According to r2SCAN+U+rVV10, Tl₂FeSnCl₆ in P1̄ has a Tl-site Vzz of -4.25 ×10²¹ V/m², an asymmetry parameter of the electric field gradient at Tl of 0.19, a Fe-site Vzz of 18.4 ×10²¹ V/m², an asymmetry parameter of the electric field gradient at Fe of 0.06, a Sn-site Vzz of 1.64 ×10²¹ V/m² and an asymmetry parameter of the electric field gradient at Sn of 0.81. According to r²SCAN, SrPd2AlSn in P4/nmm has a Sr-site Vzz of -0.06 ×10²¹ V/m², an asymmetry parameter of the electric field gradient at Sr of 0.00, a Sr quadrupolar coupling magnitude of 0.407 MHz, a highest zero-field quadrupole resonance frequency of the Sr nuclei of 0.068 MHz, an Al-site Vzz of 0.81 ×10²¹ V/m² and an asymmetry parameter of the electric field gradient at Al of 0.00. According to r²SCAN, Li₁₀N₃I in P6̄m2 has a N-site Vzz of 0.64 ×10²¹ V/m², an asymmetry parameter of the electric field gradient at N of 0.78, a N quadrupolar coupling magnitude of 0.317 MHz, a highest zero-field quadrupole resonance frequency of the N nuclei of 0.300 MHz, an I-site Vzz of -1.75 ×10²¹ V/m² and an asymmetry parameter of the electric field gradient at I of 0.00. According to r²SCAN, TlBS₃ in P2₁/c has a Tl-site Vzz of 9.12 ×10²¹ V/m², an asymmetry parameter of the electric field gradient at Tl of 0.96, a B-site Vzz of -0.33 ×10²¹ V/m², an asymmetry parameter of the electric field gradient at B of 0.36, a B quadrupolar coupling magnitude of 0.324 MHz and a highest zero-field quadrupole resonance frequency of the B nuclei of 0.165 MHz. At the r²SCAN level, MnCoP2 in Pmn21 shows a Mn-site Vzz of -3.79 ×10²¹ V/m², an asymmetry parameter of the electric field gradient at Mn of 0.30, a Mn quadrupolar coupling magnitude of 30.3 MHz, a highest zero-field quadrupole resonance frequency of the Mn nuclei of 8.92 MHz, a Co-site Vzz of -0.71 ×10²¹ V/m² and an asymmetry parameter of the electric field gradient at Co of 0.26. At the r²SCAN level, Sr₂HfTiO₆ in Fm3̄m shows a Sr-site Vzz of 0.00 ×10²¹ V/m², a Hf-site Vzz of 0.00 ×10²¹ V/m², a Ti-site Vzz of 0.00 ×10²¹ V/m², an O-site Vzz of 0.111 ×10²¹ V/m², an asymmetry parameter of the electric field gradient at O of 0.00 and an O quadrupolar coupling magnitude of 0.069 MHz. At the r2SCAN+U level, Li₂MnSn₃O₈ in R3̄m shows a Li-site Vzz of 0.073 ×10²¹ V/m², an asymmetry parameter of the electric field gradient at Li of 0.00, a Li quadrupolar coupling magnitude of 0.070 MHz, a highest zero-field quadrupole resonance frequency of the Li nuclei of 0.035 MHz, a Mn-site Vzz of -2.96 ×10²¹ V/m² and an asymmetry parameter of the electric field gradient at Mn of 0.00. At the r²SCAN level, YAgGa₆ in P4/mmm shows an Y-site Vzz of -0.61 ×10²¹ V/m², an asymmetry parameter of the electric field gradient at Y of 0.00, an Ag-site Vzz of 3.48 ×10²¹ V/m² and an asymmetry parameter of the electric field gradient at Ag of 0.00.